Computed values

At the ωB97X-D3(BJ) level, the gas-phase ligand exchange PtH(CH3)2Cp + BH3 → PtH2(CH3)Cp + BH2CH3 shows a reacting Pt-C bond length in reactant 1 of 2.05 angstrom, a Mayer bond order of the reacting Pt-C bond in the first reactant of 0.91, a Hirshfeld partial charge on the Pt atom of the first reactant of 0.42 e, a length of the reacting B–H bond in the second reactant of 1.20 angstrom, a B-H Mayer BO (reacting bond, reactant 2) of 0.98 and a Hirshfeld charge on B in the second reactant of 0.18 e. At the ωB97X-D3(BJ) level, the transition state of the gas-phase protolysis Pt(MeCp)(CH3)2I + HI → Pt(MeCp)(CH3)I2 + CH4 (singlet path, step 1 of 2) shows a Pt-C bond length (bond that breaks during the reaction) of 2.23 angstrom, a Mayer bond order (MBO) of the Pt–C bond cleaved during the reaction of 0.62, a H-I bond length (bond that breaks during the reaction) of 2.13 angstrom, a Mayer bond order (MBO) of the H–I bond cleaved during the reaction of 0.47, a Pt–I distance (bond formed in the reaction) of 3.75 angstrom and a Mayer bond order (MBO) of the Pt–I bond created during the reaction of 0.08.